First-principles data

Q: What does r2SCAN give for NiIn2Co5 in R3m, no. 160?
A: The net magnetization is 1.22 Bohr magnetons per atom.

Task: estimate the AM05 result for AlHf3 in Pm-3n, no. 223.
Answer: K0 117 GPa

Task: estimate the PBEsol result for NiCuRh8 in P4/mmm, no. 123 (at 4 GPa).
Answer: atomic volume 12.8 Å³ per atom

Q: What does r2SCAN give for ilmenite-type SnZnO3 in R-3, no. 148?
A: The atomic volume is 11.5 Å³ per atom.

Q: What does BEEF-vdW give for Cu3Ag5 in Amm2, no. 38?
A: The calculated bandgap is 0.00 eV.

Task: estimate the HSE12s result for InAuSc in P-62m, no. 189.
Answer: atomic volume 20.5 Å³ per atom

Q: What does PET-OMat-S (machine-learned potential) give for Pd2SrO6 in P-31m, no. 162 (remark: without LO-TO splitting)?
A: The ω_max(Γ) is 586 cm⁻¹.

Task: estimate the r2SCAN result for Cu3Co4 in I4/mmm, no. 139 (remark: doubtful: it includes the strain energy of another functional's geometry).
Answer: formation energy per atom 0.10 eV atom⁻¹